DFT results

Calculations on Zr substituting for W in wolframite-type MgWO4 (P2/c) (1 in 4) with DSH yield a calculated energy of the lowest unoccupied state relative to the highest occupied state of 3.694 eV, a net spin magnetic moment per cell of 2 μB and a largest local magnetic moment (spin contribution) of 0.751 μB.
With LDA, we obtain for the (001) surface of MnP-type RhSb (d_slab = 9.5 Å) (remark: doubtful: it includes the strain energy of another functional's geometry) a surface energy γ of 1.28 J/m^2.
Calculations on a Re substitutional on Ti (ReTi) in tetragonal AgTi2 (I4/mmm, No. 139) (1 in every 18 substituted) with r2SCAN+SOC (remark: doubtful: it includes the strain energy of another functional's geometry) yield an energy of substitution of 0.77 eV.
With PBEsol, we obtain for the (010) surface of orthorhombic Mo2WTa (Imm2, No. 44) (d_slab = 6.7 Å) a surface energy γ of 3.34 J/m^2.
Calculations on orthorhombic Ni2Cu2AgCa (Imm2, No. 44) with r2SCAN yield a density of 7.591 g/cc, a ⟨d_NN⟩ of 2.607 Å, an average distance between Cu and its 6 nearest neighbours of 2.479 Å and an average distance between Ni and its 6 nearest neighbours of 2.473 Å.
With HSE12, we obtain for Nb substituting for Y in AlB2-type YB2 (P6/mmm) (1 in 18) a DOS near E_F (about ±0.4 eV) of 0.212 states/eV per atom.
Calculations on the (110) surface of RuCo4Ni (Amm2) (6.4 Å film) with CHGNet 0.3.0 (machine-learned potential) yield a surface energy γ of 1.78 J/m^2.
With r2SCAN, we obtain for Li substituting for Al in NiAs-type AlAs (P63/mmc) (1 in 18) an energy of substitution of -0.05 eV.
With r2SCAN, we obtain for a Sn substitutional on Bi (SnBi) (8-fold site) in orthorhombic Bi2ZnBa2 (Cmc21, No. 36) (1 in every 12 substituted) a lattice constant a of 4.863 Å, a unit-cell parameter b of 18.42 Å, a unit-cell edge length c of 8.627 Å, a mean distance between the dopant and its 2 nearest neighbours of 2.820 Å and a relative change in volume per atom of 0.091 %.
With PET-OMAD-S (machine-learned potential), we obtain for orthorhombic AuY2 (Pnma, No. 62) a ΔE_f of -0.66 eV atom⁻¹.
Calculations on the (10-10) surface of trigonal AlSiO3 (P-31m, No. 162) (d_slab = 16.4 Å) with r2SCAN+D4 yield a conduction band minimum below the vacuum level of 1.69 eV.
Calculations on the (100) surface of orthorhombic CuIr2Sc3 (Cmmm, No. 65) (d_slab = 9.1 Å) with PBEsol yield a surface energy γ of 1.64 J/m^2.
With HISS, we obtain for the (11-20) surface of rhombohedral CrKSeTe (R3m, No. 160) (d_slab = 3.9 Å) a largest local magnetic moment (spin contribution) of 3.409 μB.
With PBEsol, we obtain for tetragonal Pt7Hf (I4/mmm, No. 139) a lowest q = 0 optical phonon frequency ν_opt (minus sign if imaginary) of 84.44 cm-1.
Calculations on the neutral Te vacancy (VTe) (site 3 of 6) in monoclinic Mo3WS2Te6 (Cm, No. 8) (24-atom supercell, elemental reference states) with HSE06 (remark: doubtful: it includes the strain energy of another functional's geometry) yield a formation enthalpy of 3.04 eV.
With r2SCAN-L, we obtain for a Sn substitutional on Ta (SnTa) (site 1 of 2) in rhombohedral TaTiC (R3m, No. 160) (1 in every 8 substituted) (remark: doubtful: it includes the strain energy of another functional's geometry) an energy of substitution of 2.70 eV.